Computed values

monoclinic BrH₄ILiNaO₂ (#6) was studied in r²SCAN+D3(BJ), where its computed minimum direct band gap equals 4.472 eV.
Within SCAN, orthorhombic BrCs₂I₃Pb (#71) ((001) plane strained biaxially by +0.8%) is found to have a computed minimum direct band gap of 2.117 eV.